Relaxed structures from a DFT study of In in place of Al at the 180° domain wall on (21-30) in wurtzite AlN

They can include metastable forms and reference structures, such as a clean host or a free molecule. Learned potentials proposed many of the starting structures, and made any amorphous part.

The defect with the wall at one place (Al161InN162), relaxed in r2SCAN+rVV10:
324
Lattice="14.9181 0 0 0 8.2116 0 -0.0002 2.931 27.5021" pbc="T T T"
N 2.64 0.239 0.38
N 7.611 0.24 0.379
N 12.583 0.242 0.384
Al 4.555 0.252 0.385
Al 9.525 0.252 0.385
Al 14.497 0.252 0.394
N 0.153 1.983 0.722
Al 2.068 1.97 0.722
N 5.125 1.984 0.718
Al 7.04 1.971 0.721
N 10.096 1.984 0.719
Al 12.01 1.972 0.723
N 2.636 5.527 1.4
Al 4.556 5.529 1.408
N 7.607 5.527 1.4
Al 9.527 5.529 1.408
N 12.58 5.528 1.403
Al 14.499 5.53 1.412
N 0.166 7.278 1.719
Al 2.052 7.272 1.707
N 5.138 7.278 1.715
Al 7.025 7.272 1.706
N 10.109 7.279 1.715
Al 11.996 7.273 1.708
N 2.65 2.589 2.393
Al 4.54 2.588 2.388
N 7.621 2.589 2.392
Al 9.511 2.588 2.388
N 12.594 2.59 2.394
Al 14.485 2.588 2.39
N 0.164 4.341 2.732
Al 2.055 4.346 2.724
N 5.136 4.341 2.73
Al 7.027 4.346 2.724
N 10.108 4.341 2.731
Al 11.999 4.346 2.725
N 2.645 7.866 3.404
Al 4.541 7.868 3.409
N 7.617 7.866 3.403
Al 9.513 7.868 3.409
N 12.589 7.867 3.405
Al 14.486 7.868 3.411
N 0.159 1.414 3.745
Al 2.056 1.412 3.745
N 5.131 1.414 3.744
Al 7.029 1.412 3.745
N 10.104 1.414 3.745
Al 12.001 1.412 3.746
N 2.646 4.93 4.42
Al 4.542 4.929 4.423
N 7.618 4.93 4.42
Al 9.514 4.93 4.423
N 12.59 4.931 4.42
Al 14.487 4.93 4.424
N 0.159 6.689 4.756
Al 2.058 6.69 4.755
N 5.132 6.689 4.756
Al 7.03 6.69 4.755
N 10.103 6.689 4.756
Al 12.002 6.69 4.755
N 2.645 1.999 5.438
Al 4.544 1.998 5.439
N 7.618 1.999 5.438
Al 9.516 1.998 5.439
N 12.59 2 5.438
Al 14.489 1.999 5.438
N 0.159 3.758 5.773
Al 2.056 3.759 5.77
N 5.132 3.758 5.774
Al 7.028 3.759 5.771
N 10.104 3.758 5.774
Al 12 3.759 5.771
N 2.646 7.274 6.448
Al 4.543 7.277 6.448
N 7.617 7.274 6.449
Al 9.515 7.277 6.448
N 12.59 7.275 6.448
Al 14.488 7.277 6.446
N 0.158 0.822 6.789
Al 2.055 0.82 6.785
N 5.131 0.822 6.79
Al 7.027 0.82 6.785
N 10.103 0.822 6.79
Al 11.999 0.821 6.785
N 2.651 4.348 7.462
Al 4.541 4.343 7.47
N 7.622 4.348 7.463
Al 9.513 4.343 7.47
N 12.595 4.348 7.463
Al 14.486 4.343 7.468
N 0.163 6.099 7.796
Al 2.054 6.101 7.804
N 5.136 6.099 7.801
Al 7.026 6.101 7.806
N 10.107 6.099 7.801
Al 11.997 6.101 7.804
N 2.653 1.409 8.478
Al 4.539 1.416 8.488
N 7.624 1.41 8.48
Al 9.51 1.416 8.488
N 12.597 1.411 8.479
Al 14.483 1.416 8.486
N 0.151 3.16 8.788
Al 2.07 3.158 8.783
N 5.121 3.162 8.794
Al 7.041 3.159 8.786
N 10.093 3.162 8.793
Al 12.013 3.159 8.784
N 2.64 6.704 9.473
Al 4.555 6.718 9.471
N 7.609 6.705 9.475
Al 9.525 6.718 9.472
N 12.582 6.708 9.471
Al 14.496 6.72 9.463
N 0.154 8.447 9.81
Al 2.068 8.435 9.807
N 5.125 8.448 9.816
Al 7.04 8.437 9.81
N 10.096 8.448 9.815
Al 12.01 8.438 9.808
Al 0.252 3.769 10.563
N 2.167 3.758 10.563
Al 5.225 3.77 10.571
N 7.139 3.758 10.565
Al 10.197 3.771 10.57
N 12.111 3.759 10.563
Al 2.741 5.488 10.903
N 4.655 5.502 10.903
Al 7.71 5.489 10.906
N 9.624 5.502 10.902
Al 12.684 5.49 10.9
N 14.6 5.501 10.886
Al 0.25 9.047 11.589
N 2.171 9.044 11.586
Al 5.224 9.048 11.595
N 7.143 9.045 11.587
Al 10.195 9.048 11.594
N 12.115 9.046 11.584
Al 2.753 2.578 11.89
N 4.64 2.586 11.902
Al 7.726 2.579 11.892
N 9.613 2.586 11.9
Al 12.698 2.58 11.889
N 14.585 2.584 11.89
Al 0.269 6.107 12.548
N 2.16 6.108 12.573
Al 5.24 6.107 12.571
N 7.129 6.109 12.577
Al 10.21 6.107 12.57
N 12.099 6.109 12.569
Al 2.752 7.863 12.91
N 4.643 7.859 12.918
Al 7.723 7.864 12.911
N 9.614 7.86 12.917
Al 12.695 7.863 12.906
N 14.588 7.854 12.906
Al 0.262 3.173 13.583
N 2.161 3.172 13.589
Al 5.238 3.175 13.595
N 7.133 3.173 13.59
Al 10.21 3.175 13.594
N 12.107 3.174 13.588
Al 2.752 4.931 13.927
N 4.65 4.934 13.93
Al 7.723 4.931 13.929
N 9.617 4.933 13.926
Al 12.691 4.935 13.922
N 14.591 4.938 13.89
Al 0.264 8.438 14.597
N 2.163 8.444 14.609
Al 5.237 8.448 14.611
N 7.131 8.449 14.608
Al 10.209 8.449 14.609
N 12.104 8.446 14.602
Al 2.751 1.995 14.941
N 4.65 1.996 14.946
Al 7.722 1.997 14.942
N 9.617 1.997 14.941
Al 12.69 1.994 14.939
N 14.591 1.976 14.916
Al 0.263 5.525 15.572
N 2.165 5.516 15.624
Al 5.253 5.521 15.618
N 7.145 5.52 15.623
Al 10.195 5.523 15.619
N 12.085 5.529 15.608
Al 2.753 7.277 15.968
N 4.652 7.277 15.969
Al 7.724 7.281 15.962
N 9.614 7.282 15.962
Al 12.687 7.279 15.963
N 14.593 7.278 15.966
Al 0.263 2.57 16.597
N 2.166 2.589 16.638
Al 5.253 2.58 16.637
N 7.145 2.581 16.64
Al 10.195 2.579 16.639
N 12.084 2.573 16.632
N 14.524 4.293 16.793
Al 12.655 4.336 16.944
Al 2.803 4.338 16.957
N 4.688 4.34 16.965
Al 7.723 4.346 16.983
N 9.624 4.347 16.983
N 12.088 7.874 17.649
Al 0.261 7.911 17.652
N 2.164 7.867 17.664
Al 5.252 7.87 17.658
N 7.144 7.864 17.659
Al 10.198 7.867 17.656
Al 2.755 9.632 18
N 4.655 9.629 18
Al 7.726 9.623 17.999
N 9.614 9.624 18
Al 12.685 9.631 17.996
N 14.59 9.665 17.992
In 0.258 4.93 18.673
N 2.37 4.93 18.677
Al 5.234 4.931 18.678
N 7.138 4.929 18.678
Al 10.216 4.93 18.678
N 12.131 4.929 18.677
Al 2.802 6.716 19.023
N 4.687 6.709 19.022
Al 7.724 6.689 19.018
N 9.625 6.69 19.018
Al 12.657 6.726 19.026
N 14.527 6.881 19.056
Al 0.259 10.173 19.722
N 2.164 10.209 19.699
Al 5.253 10.202 19.698
N 7.145 10.205 19.696
Al 10.197 10.202 19.697
N 12.088 10.191 19.696
N 4.687 3.746 20.049
Al 7.724 3.758 20.034
N 9.626 3.759 20.035
Al 2.802 3.741 20.054
Al 12.657 3.735 20.063
N 14.526 3.639 20.183
Al 0.263 7.299 20.747
N 2.166 7.274 20.712
Al 5.253 7.279 20.721
N 7.145 7.276 20.717
Al 10.196 7.277 20.722
N 12.085 7.277 20.731
Al 2.754 9.036 21.058
N 4.652 9.036 21.056
Al 7.725 9.037 21.057
N 9.616 9.038 21.06
Al 12.689 9.033 21.063
N 14.588 9.033 21.094
N 2.165 4.338 21.73
Al 5.252 4.341 21.738
N 7.145 4.343 21.733
Al 10.196 4.343 21.739
N 12.085 4.343 21.749
Al 0.262 4.324 21.781
Al 2.754 6.099 22.068
N 4.653 6.101 22.068
Al 7.724 6.103 22.075
N 9.615 6.103 22.076
Al 12.688 6.099 22.073
N 14.592 6.093 22.075
Al 0.261 9.627 22.773
N 2.163 9.623 22.753
Al 5.236 9.622 22.753
N 7.133 9.622 22.751
Al 10.206 9.622 22.754
N 12.104 9.624 22.757
Al 2.755 3.17 23.09
N 4.651 3.172 23.089
Al 7.724 3.169 23.087
N 9.617 3.169 23.092
Al 12.693 3.171 23.096
N 14.59 3.167 23.132
Al 0.262 6.686 23.77
N 2.162 6.684 23.762
Al 5.236 6.689 23.764
N 7.132 6.687 23.766
Al 10.209 6.689 23.766
N 12.107 6.686 23.769
Al 2.751 8.443 24.101
N 4.647 8.446 24.105
Al 7.724 8.444 24.101
N 9.62 8.446 24.107
Al 12.697 8.445 24.105
N 14.594 8.443 24.117
Al 0.267 3.755 24.809
N 2.159 3.76 24.782
Al 5.238 3.755 24.787
N 7.129 3.76 24.779
Al 10.209 3.755 24.788
N 12.099 3.76 24.788
Al 2.754 5.513 25.123
N 4.643 5.512 25.117
Al 7.725 5.513 25.122
N 9.615 5.512 25.119
Al 12.698 5.513 25.127
N 14.589 5.512 25.126
Al 0.268 9.039 25.812
N 2.155 9.033 25.796
Al 5.24 9.04 25.803
N 7.126 9.034 25.794
Al 10.213 9.04 25.805
N 12.099 9.035 25.799
Al 2.739 10.781 26.104
N 4.659 10.785 26.11
Al 7.709 10.783 26.102
N 9.628 10.785 26.111
Al 12.683 10.783 26.108
N 14.604 10.783 26.125
Al 0.253 6.132 26.795
N 2.168 6.117 26.793
Al 5.226 6.13 26.789
N 7.14 6.117 26.792
Al 10.197 6.131 26.79
N 12.112 6.119 26.795
Al 2.74 7.848 27.126
Al 7.711 7.849 27.125
Al 12.684 7.849 27.128
N 4.654 7.861 27.131
N 9.625 7.861 27.131
N 14.599 7.86 27.137

The defect with the wall at one place (Al161InN162), relaxed in r2SCAN+rVV10:
324
Lattice="14.9181 0 0 0 8.2116 0 -0.0002 2.931 27.5021" pbc="T T T"
N 2.645 0.241 0.368
N 7.617 0.24 0.371
N 12.588 0.239 0.368
Al 4.559 0.252 0.375
Al 9.53 0.251 0.376
Al 14.503 0.251 0.369
N 0.156 1.982 0.692
Al 2.071 1.971 0.706
N 5.131 1.983 0.708
Al 7.045 1.971 0.711
N 10.1 1.983 0.708
Al 12.014 1.969 0.708
N 2.641 5.527 1.39
Al 4.56 5.529 1.4
N 7.613 5.527 1.393
Al 9.532 5.529 1.401
N 12.585 5.526 1.391
Al 14.506 5.529 1.394
N 0.17 7.277 1.696
Al 2.057 7.273 1.694
N 5.143 7.279 1.706
Al 7.029 7.272 1.698
N 10.116 7.279 1.707
Al 12.002 7.271 1.696
N 2.657 2.591 2.374
Al 4.545 2.588 2.376
N 7.627 2.59 2.383
Al 9.516 2.588 2.377
N 12.596 2.589 2.379
Al 14.487 2.588 2.354
N 0.167 4.335 2.711
Al 2.06 4.344 2.712
N 5.142 4.341 2.722
Al 7.032 4.346 2.717
N 10.112 4.341 2.724
Al 12.003 4.345 2.715
N 2.649 7.867 3.393
Al 4.545 7.868 3.4
N 7.623 7.866 3.396
Al 9.517 7.868 3.401
N 12.594 7.865 3.395
Al 14.494 7.866 3.389
N 0.165 1.419 3.696
Al 2.064 1.416 3.728
N 5.138 1.414 3.731
Al 7.032 1.412 3.734
N 10.106 1.416 3.736
Al 12.003 1.412 3.733
N 2.651 4.927 4.408
Al 4.546 4.93 4.415
N 7.624 4.93 4.414
Al 9.518 4.929 4.417
N 12.593 4.925 4.415
Al 14.491 4.919 4.403
N 0.165 6.669 4.722
Al 2.065 6.687 4.744
N 5.138 6.69 4.747
Al 7.034 6.69 4.747
Al 12.005 6.688 4.747
N 10.106 6.689 4.752
N 2.67 2.01 5.414
Al 4.56 2.004 5.424
N 7.61 2.001 5.428
Al 9.503 2.002 5.424
N 12.591 1.998 5.43
Al 14.493 2.006 5.378
N 0.163 3.759 5.772
Al 2.069 3.76 5.769
N 5.141 3.763 5.768
Al 7.032 3.762 5.768
N 10.103 3.758 5.775
Al 12.002 3.758 5.774
N 2.671 7.265 6.438
Al 4.56 7.272 6.445
N 7.61 7.274 6.446
Al 9.503 7.272 6.443
N 12.59 7.282 6.443
Al 14.492 7.263 6.403
N 0.232 0.775 6.599
Al 2.1 0.817 6.75
N 5.131 0.828 6.788
Al 7.032 0.827 6.789
N 10.067 0.821 6.771
Al 11.952 0.82 6.763
Al 4.558 4.348 7.462
N 7.611 4.345 7.464
N 12.591 4.348 7.47
N 2.667 4.354 7.455
Al 9.503 4.351 7.464
Al 14.495 4.392 7.458
N 0.165 6.146 7.798
Al 2.071 6.112 7.802
N 5.141 6.105 7.806
Al 7.03 6.104 7.805
N 10.1 6.11 7.806
Al 12.001 6.113 7.806
N 2.624 1.41 8.483
Al 4.539 1.411 8.484
N 7.618 1.411 8.484
Al 9.522 1.411 8.484
N 12.386 1.411 8.482
In 14.499 1.411 8.481
Al 2.099 3.207 8.832
N 5.13 3.171 8.824
Al 7.032 3.17 8.824
N 10.068 3.19 8.828
Al 11.954 3.197 8.828
N 0.229 3.362 8.862
N 2.668 6.672 9.502
Al 4.559 6.683 9.502
N 7.61 6.686 9.502
Al 9.503 6.682 9.504
N 12.592 6.69 9.505
Al 14.497 6.654 9.528
N 5.13 8.451 9.841
Al 7.031 8.451 9.839
Al 2.099 8.427 9.87
N 10.069 8.438 9.854
Al 11.954 8.434 9.86
N 0.231 8.331 9.99
N 2.671 3.758 10.537
Al 4.56 3.758 10.528
N 7.61 3.757 10.523
Al 9.503 3.76 10.526
N 12.59 3.755 10.518
Al 14.493 3.78 10.553
N 0.168 5.514 10.9
Al 2.066 5.514 10.869
N 5.139 5.519 10.866
Al 7.03 5.518 10.863
N 10.103 5.516 10.862
Al 12.001 5.516 10.864
Al 4.56 9.036 11.545
N 7.61 9.035 11.539
Al 9.503 9.034 11.544
N 12.591 9.031 11.536
N 2.67 9.036 11.555
Al 14.493 9.016 11.588
N 0.164 2.574 11.88
Al 2.068 2.58 11.879
N 5.141 2.584 11.882
Al 7.031 2.584 11.881
N 10.102 2.581 11.874
Al 12.001 2.58 11.874
N 2.651 6.105 12.563
Al 4.549 6.103 12.56
N 7.623 6.102 12.557
Al 9.52 6.103 12.559
N 12.593 6.103 12.559
Al 14.495 6.108 12.579
N 0.166 7.859 12.938
Al 2.063 7.864 12.902
N 5.139 7.861 12.898
Al 7.031 7.861 12.893
N 10.105 7.864 12.895
Al 12.001 7.862 12.896
N 2.648 3.167 13.575
Al 4.546 3.17 13.572
N 7.623 3.168 13.572
Al 9.519 3.17 13.569
N 12.594 3.165 13.568
Al 14.494 3.167 13.575
N 0.162 4.924 13.923
Al 2.059 4.925 13.911
N 5.135 4.927 13.913
Al 7.031 4.925 13.907
N 10.108 4.927 13.911
Al 12.004 4.924 13.907
Al 4.547 8.447 14.594
Al 9.517 8.448 14.593
Al 14.488 8.447 14.616
N 2.657 8.453 14.594
N 7.627 8.453 14.585
N 12.596 8.452 14.588
N 0.166 1.993 14.932
Al 2.058 1.994 14.933
N 5.14 1.993 14.925
Al 7.03 1.994 14.928
N 10.112 1.993 14.923
Al 12.002 1.994 14.929
N 2.656 5.516 15.605
Al 4.543 5.521 15.611
N 7.629 5.515 15.6
Al 9.515 5.521 15.609
N 12.6 5.514 15.602
Al 14.487 5.52 15.618
N 0.152 7.263 15.931
Al 2.073 7.264 15.914
N 5.128 7.266 15.917
Al 7.047 7.264 15.908
N 10.097 7.266 15.916
Al 12.016 7.262 15.91
N 2.643 2.6 16.601
Al 4.558 2.612 16.596
N 7.616 2.598 16.597
Al 9.53 2.611 16.595
N 12.587 2.598 16.598
Al 14.503 2.613 16.601
N 0.157 4.341 16.943
Al 2.071 4.33 16.934
N 5.131 4.342 16.937
Al 7.044 4.33 16.931
N 10.102 4.342 16.936
Al 12.016 4.329 16.932
Al 0.259 7.876 17.702
N 2.173 7.865 17.692
Al 5.231 7.876 17.693
N 7.145 7.864 17.687
Al 10.201 7.875 17.693
N 12.116 7.863 17.688
Al 2.745 9.595 18.032
N 4.66 9.607 18.027
Al 7.716 9.595 18.029
N 9.632 9.607 18.026
Al 12.688 9.593 18.03
N 14.603 9.607 18.03
Al 0.256 4.942 18.72
N 2.176 4.94 18.711
Al 5.229 4.941 18.716
N 7.149 4.939 18.708
Al 10.2 4.941 18.716
N 12.12 4.939 18.708
Al 2.76 6.685 19.016
N 4.646 6.691 19.023
Al 7.731 6.684 19.014
N 9.617 6.691 19.023
Al 12.703 6.684 19.015
N 14.59 6.69 19.027
Al 0.271 10.212 19.698
N 2.162 10.214 19.702
Al 5.244 10.212 19.696
N 7.135 10.213 19.7
Al 10.216 10.211 19.696
N 12.106 10.213 19.701
Al 2.757 3.758 20.033
N 4.648 3.753 20.039
Al 7.729 3.758 20.032
N 9.62 3.753 20.038
Al 12.701 3.758 20.032
N 14.592 3.753 20.04
Al 0.27 7.281 20.718
N 2.166 7.279 20.713
Al 5.243 7.28 20.716
N 7.139 7.279 20.711
Al 10.214 7.28 20.716
N 12.11 7.279 20.712
Al 2.755 9.036 21.054
N 4.652 9.038 21.052
Al 7.727 9.036 21.053
N 9.624 9.038 21.052
Al 12.699 9.036 21.053
N 14.597 9.038 21.053
Al 0.269 4.342 21.732
N 2.165 4.343 21.728
Al 5.242 4.342 21.731
N 7.138 4.342 21.727
Al 10.214 4.342 21.731
N 12.11 4.342 21.727
Al 2.754 6.103 22.063
N 4.652 6.102 22.064
Al 7.726 6.102 22.063
N 9.624 6.101 22.064
Al 12.698 6.102 22.063
N 14.597 6.101 22.064
Al 0.267 9.623 22.746
N 2.165 9.623 22.746
Al 5.239 9.622 22.746
N 7.138 9.623 22.746
Al 10.212 9.622 22.746
N 12.11 9.623 22.745
Al 2.755 3.171 23.078
N 4.652 3.171 23.082
Al 7.728 3.171 23.078
N 9.624 3.171 23.081
Al 12.7 3.171 23.078
N 14.596 3.171 23.081
Al 0.268 6.689 23.754
N 2.166 6.687 23.756
Al 5.241 6.689 23.756
N 7.138 6.687 23.757
Al 10.213 6.689 23.756
N 12.11 6.687 23.756
Al 2.756 8.445 24.093
N 4.653 8.446 24.098
Al 7.728 8.444 24.093
N 9.624 8.446 24.098
Al 12.701 8.444 24.092
N 14.597 8.446 24.096
Al 0.269 3.755 24.775
N 2.161 3.761 24.77
Al 5.243 3.755 24.777
N 7.134 3.76 24.771
Al 10.214 3.755 24.777
N 12.105 3.76 24.77
Al 2.759 5.514 25.111
N 4.649 5.511 25.108
Al 7.73 5.513 25.113
N 9.62 5.511 25.108
Al 12.702 5.513 25.112
N 14.592 5.511 25.104
Al 0.272 9.04 25.793
N 2.159 9.035 25.786
Al 5.246 9.04 25.796
N 7.132 9.034 25.787
Al 10.217 9.04 25.796
N 12.103 9.033 25.786
Al 2.743 10.783 26.092
N 4.662 10.786 26.101
Al 7.714 10.783 26.093
N 9.634 10.786 26.102
Al 12.685 10.782 26.091
N 14.605 10.784 26.096
Al 0.259 6.132 26.771
N 2.174 6.12 26.778
Al 5.231 6.13 26.779
N 7.146 6.118 26.782
Al 10.201 6.131 26.779
N 12.116 6.117 26.781
Al 2.745 7.85 27.115
Al 7.716 7.849 27.117
Al 12.687 7.848 27.115
N 4.659 7.861 27.122
N 9.631 7.861 27.123
N 14.601 7.86 27.118

The defect with the wall at one place (Al161InN162), relaxed in r2SCAN+rVV10:
324
Lattice="14.9181 0 0 0 8.2116 0 -0.0002 2.931 27.5021" pbc="T T T"
N 2.64 0.241 0.374
N 7.612 0.241 0.373
N 12.585 0.241 0.375
Al 4.554 0.252 0.379
Al 9.526 0.252 0.379
Al 14.499 0.253 0.38
N 0.153 1.983 0.713
Al 2.068 1.97 0.716
N 5.125 1.984 0.713
Al 7.04 1.971 0.716
N 10.098 1.983 0.714
Al 12.012 1.971 0.717
N 2.637 5.527 1.394
Al 4.556 5.529 1.403
N 7.609 5.527 1.394
Al 9.528 5.529 1.402
N 12.581 5.528 1.395
Al 14.501 5.53 1.402
N 0.167 7.279 1.708
Al 2.053 7.272 1.7
N 5.139 7.279 1.709
Al 7.025 7.272 1.7
N 10.112 7.279 1.709
Al 11.998 7.273 1.701
N 2.651 2.59 2.387
Al 4.541 2.588 2.382
N 7.623 2.589 2.386
Al 9.513 2.588 2.382
N 12.595 2.59 2.388
Al 14.486 2.588 2.381
N 0.165 4.341 2.721
Al 2.056 4.346 2.717
N 5.138 4.341 2.724
Al 7.028 4.346 2.717
N 10.11 4.341 2.724
Al 12 4.346 2.718
N 2.646 7.866 3.398
Al 4.542 7.868 3.403
N 7.619 7.866 3.397
Al 9.515 7.868 3.402
N 12.591 7.867 3.398
Al 14.488 7.868 3.402
N 0.16 1.414 3.736
Al 2.058 1.412 3.739
N 5.133 1.414 3.739
Al 7.03 1.412 3.739
N 10.106 1.414 3.738
Al 12.003 1.412 3.74
N 2.648 4.931 4.412
Al 4.544 4.93 4.417
N 7.62 4.931 4.413
Al 9.516 4.93 4.416
N 12.592 4.931 4.413
Al 14.488 4.931 4.412
N 0.16 6.689 4.748
Al 2.059 6.69 4.749
Al 7.032 6.69 4.749
N 5.133 6.689 4.751
N 10.106 6.69 4.75
Al 12.005 6.691 4.75
N 2.647 1.998 5.431
Al 4.546 1.998 5.433
N 7.62 1.999 5.431
Al 9.519 1.998 5.432
N 12.592 1.999 5.433
Al 14.491 1.998 5.43
N 0.162 3.758 5.756
Al 2.058 3.759 5.762
N 5.135 3.758 5.766
Al 7.03 3.758 5.762
N 10.105 3.759 5.766
Al 12.001 3.759 5.763
N 2.647 7.274 6.444
Al 4.544 7.276 6.444
N 7.62 7.274 6.442
Al 9.517 7.277 6.442
N 12.592 7.275 6.445
Al 14.491 7.276 6.441
N 0.16 0.822 6.781
Al 2.057 0.82 6.779
N 5.134 0.822 6.784
Al 7.029 0.82 6.777
N 10.106 0.822 6.785
Al 12.003 0.822 6.784
Al 14.487 4.342 7.446
N 2.659 4.348 7.452
Al 4.548 4.343 7.462
N 7.623 4.349 7.454
Al 9.512 4.344 7.461
N 12.594 4.347 7.456
N 0.165 6.093 7.79
Al 2.058 6.098 7.801
N 5.139 6.099 7.796
Al 7.027 6.101 7.798
N 10.107 6.099 7.796
Al 11.998 6.101 7.801
N 2.663 1.408 8.472
Al 4.549 1.416 8.484
N 7.623 1.409 8.471
Al 9.507 1.415 8.479
N 12.597 1.413 8.482
Al 14.486 1.416 8.48
N 0.166 3.163 8.752
Al 2.081 3.157 8.771
N 5.129 3.164 8.789
Al 7.05 3.16 8.778
N 10.083 3.161 8.786
Al 12.003 3.164 8.781
N 2.649 6.697 9.472
Al 4.562 6.714 9.47
N 7.607 6.703 9.469
Al 9.521 6.717 9.466
N 12.581 6.707 9.47
Al 14.494 6.709 9.458
N 0.17 8.426 9.782
Al 2.08 8.43 9.797
N 5.132 8.446 9.814
Al 7.047 8.436 9.804
N 10.085 8.448 9.809
Al 12 8.436 9.808
Al 0.25 3.781 10.515
N 2.168 3.757 10.56
Al 5.246 3.774 10.564
N 7.156 3.76 10.559
Al 10.178 3.777 10.564
N 12.082 3.776 10.555
Al 2.746 5.487 10.909
N 4.663 5.502 10.909
Al 7.712 5.494 10.905
N 9.619 5.51 10.903
Al 12.673 5.496 10.909
N 14.596 5.505 10.906
Al 0.248 9.033 11.549
N 2.173 9.049 11.579
Al 5.244 9.043 11.592
N 7.159 9.041 11.584
Al 10.175 9.043 11.594
N 12.083 9.037 11.587
N 14.511 2.534 11.706
Al 2.806 2.573 11.864
N 4.681 2.582 11.885
Al 7.727 2.582 11.898
N 9.615 2.59 11.906
Al 12.656 2.573 11.858
N 2.159 6.112 12.582
Al 5.254 6.113 12.575
N 7.139 6.108 12.581
Al 10.199 6.111 12.574
N 12.082 6.121 12.573
Al 0.263 6.155 12.567
Al 2.755 7.874 12.913
N 4.65 7.866 12.923
Al 7.725 7.864 12.918
N 9.607 7.861 12.926
Al 12.684 7.875 12.916
N 14.583 7.903 12.914
In 0.257 3.173 13.592
N 2.369 3.172 13.591
Al 5.232 3.175 13.601
N 7.135 3.172 13.597
Al 10.217 3.175 13.602
N 12.131 3.173 13.598
Al 7.722 4.929 13.94
N 9.624 4.933 13.939
Al 2.799 4.956 13.942
N 4.685 4.953 13.942
Al 12.656 4.968 13.948
N 14.526 5.124 13.973
Al 0.258 8.414 14.644
N 2.162 8.449 14.617
Al 5.251 8.442 14.622
N 7.143 8.445 14.617
Al 10.197 8.442 14.621
N 12.086 8.431 14.62
Al 2.797 1.982 14.97
N 4.684 1.987 14.967
Al 7.721 2 14.952
N 9.624 2 14.955
Al 12.655 1.976 14.983
N 14.524 1.881 15.1
N 2.164 5.514 15.63
Al 5.25 5.52 15.64
N 7.143 5.517 15.638
Al 10.194 5.518 15.643
Al 0.261 5.54 15.665
N 12.083 5.519 15.652
Al 2.752 7.277 15.977
N 4.65 7.276 15.976
Al 7.723 7.278 15.978
N 9.614 7.278 15.981
Al 12.688 7.275 15.984
N 14.586 7.273 16.014
N 2.163 2.579 16.649
Al 0.261 2.565 16.7
Al 5.25 2.582 16.658
N 7.144 2.583 16.654
Al 10.195 2.584 16.66
N 12.084 2.584 16.67
Al 2.752 4.34 16.987
N 4.652 4.342 16.988
Al 7.722 4.344 16.995
N 9.613 4.344 16.997
Al 12.686 4.341 16.994
N 14.59 4.335 16.994
Al 0.26 7.868 17.691
N 2.161 7.863 17.671
Al 5.235 7.863 17.671
N 7.131 7.862 17.67
Al 10.206 7.863 17.673
N 12.102 7.865 17.677
Al 2.752 9.622 18.012
N 4.649 9.623 18.009
Al 7.721 9.62 18.011
N 9.615 9.62 18.013
Al 12.69 9.623 18.02
N 14.588 9.618 18.051
Al 0.26 4.928 18.69
N 2.16 4.928 18.68
Al 5.234 4.93 18.684
N 7.13 4.93 18.686
Al 10.208 4.93 18.687
N 12.106 4.93 18.689
Al 2.748 6.688 19.024
N 4.645 6.689 19.023
Al 7.721 6.689 19.024
N 9.618 6.689 19.026
Al 12.694 6.689 19.028
N 14.592 6.685 19.035
Al 0.264 10.209 19.725
N 2.162 10.209 19.705
Al 5.235 10.209 19.703
N 7.132 10.209 19.702
Al 10.206 10.209 19.705
N 12.102 10.21 19.711
Al 2.749 3.757 20.038
N 4.646 3.757 20.038
Al 7.721 3.757 20.038
N 9.618 3.757 20.04
Al 12.693 3.757 20.043
N 14.592 3.758 20.046
Al 0.262 7.275 20.724
N 2.16 7.276 20.717
Al 5.235 7.276 20.716
N 7.132 7.276 20.716
Al 10.207 7.276 20.718
N 12.105 7.277 20.72
Al 2.75 9.034 21.058
N 4.647 9.035 21.056
Al 7.721 9.035 21.056
N 9.618 9.035 21.058
Al 12.693 9.035 21.061
N 14.591 9.032 21.07
Al 0.262 4.344 21.737
N 2.16 4.344 21.731
Al 5.235 4.343 21.731
N 7.132 4.344 21.73
Al 10.207 4.343 21.732
N 12.105 4.344 21.734
Al 2.749 6.102 22.071
N 4.646 6.102 22.069
Al 7.721 6.102 22.069
N 9.619 6.102 22.07
Al 12.694 6.102 22.073
N 14.592 6.101 22.076
N 7.133 9.622 22.749
Al 0.262 9.621 22.758
N 2.161 9.622 22.751
Al 5.234 9.622 22.75
Al 10.206 9.622 22.751
N 12.105 9.623 22.753
Al 2.751 3.171 23.082
N 4.647 3.171 23.084
Al 7.723 3.171 23.081
N 9.619 3.171 23.085
Al 12.695 3.171 23.084
N 14.592 3.171 23.088
Al 0.263 6.689 23.765
N 2.161 6.687 23.763
Al 5.236 6.689 23.76
N 7.133 6.687 23.762
Al 10.208 6.689 23.762
N 12.105 6.687 23.765
Al 2.752 8.444 24.099
N 4.648 8.446 24.102
Al 7.724 8.445 24.097
N 9.62 8.446 24.103
Al 12.696 8.445 24.1
N 14.593 8.446 24.108
Al 0.265 3.756 24.783
N 2.157 3.76 24.775
Al 5.238 3.755 24.78
N 7.129 3.76 24.774
Al 10.21 3.755 24.781
N 12.101 3.76 24.776
Al 2.753 5.513 25.119
N 4.643 5.511 25.113
Al 7.726 5.513 25.118
N 9.616 5.511 25.114
Al 12.698 5.513 25.12
N 14.588 5.511 25.116
Al 0.268 9.041 25.803
N 2.155 9.034 25.792
Al 5.241 9.04 25.8
N 7.127 9.034 25.791
Al 10.213 9.04 25.8
N 12.099 9.035 25.793
Al 2.738 10.784 26.097
N 4.658 10.786 26.104
Al 7.71 10.783 26.096
N 9.63 10.786 26.105
Al 12.683 10.784 26.098
N 14.603 10.786 26.106
Al 0.253 6.131 26.786
N 2.168 6.118 26.787
Al 5.226 6.13 26.784
N 7.141 6.117 26.787
Al 10.198 6.13 26.785
N 12.113 6.118 26.788
Al 2.74 7.849 27.121
Al 7.712 7.849 27.12
Al 12.684 7.849 27.121
N 4.654 7.861 27.126
N 9.626 7.86 27.126
N 14.599 7.86 27.127
